Calculated properties

When the (100) facet of BiCuSF2 in #63 (3.8 Å thick film) is calculated with HSEsol, the computed minimum direct band gap is 3.719 eV.
When a neutral gallium vacancy defect in GaMnV in #107 (27-atom host supercell, chemical potentials taken from the elemental phases) is calculated with HSE06 hybrid DFT (remark: doubtful: it includes the strain energy of another functional's geometry), the formation energy E_f is 2.32 eV.
We ran rev-vdW-DF2 on the (100) surface of Ba4SbTe2Br in I4/mmm (3.4 Å film) and found that its computed energy band gap is 0.61 eV.
When a neutral silicon vacancy defect (5-fold site) in NiCaSi3 in #107 (25-atom simulation cell) is calculated with r2SCAN meta-GGA, the DOS near EF (about ±0.4 eV) is 0.264 states/eV per atom.
When the (10-10) surface of YbNiAl in P-62m (17.1 Å film) is calculated with HSE06 hybrid DFT (remark: doubtful: it includes the strain energy of another functional's geometry), the specific surface energy is 1.07 J m-2.
We ran DFT-LDA on a neutral antimony antisite on the gallium site (site 2 of 6) in Ga6InAs4Sb3 in #1 (28-atom simulation cell) (remark: doubtful) and found that its total spin moment per cell is 0.192 Bohr magnetons and its largest local magnetic moment (spin contribution) is 0.055 Bohr magnetons.
When Ir substituting for Mg (4-fold site) in Mg2SiO4 in Cmc21 (1 in 12) is calculated with r2SCAN meta-GGA, the total spin moment per cell is 1 Bohr magnetons and the largest local magnetic moment (spin contribution) is 0.574 Bohr magnetons.
When the (11-20) facet of Nb2Ta2CN3 in #164 (6.1 Å thick film) is calculated with HSE06 hybrid DFT, the WF is 3.69 eV.
When Au2RbPSe4 in #23 is calculated with HISS, the computed energy band gap is 2.53 eV.
We ran HISS on the (110) surface of Ca3CuN2O in P4/mmm (12.3 Å film) and found that its DOS near EF (about ±0.2 eV) is 0.317 states/eV per atom.
When the (11-20) surface of Ba3Sr in P-6m2 (4.3 Å film) is calculated with rev-vdW-DF2, the DOS near EF (about ±0.2 eV) is 1.836 states/eV per atom.
When a free-standing 2D crystal of VMg2I6 in #162 (2-layer slab) is calculated with r2SCAN+D3(BJ), the cleavage energy Ecl is 0.21 J m-2.
When D019 WCo3 in P63/mmc is calculated with DFT (PBEsol), the magnetic moment per atom is 0.19 Bohr magnetons per atom.
We ran HSE06 hybrid DFT on the (11-20) surface of TiTa2NbMo4 in R-3m (9.0 Å film) and found that its computed energy band gap is 0.00 eV.
When a neutral carbon interstitial defect in Pd5ScTe in #123 (28-atom simulation cell) is calculated with r2SCAN meta-GGA, the largest displacement of a host atom is 0.164 Å.
We ran DFT (PBEsol) on CuPt2Co in #160 and found that its ΔEf is 0.01 eV per atom.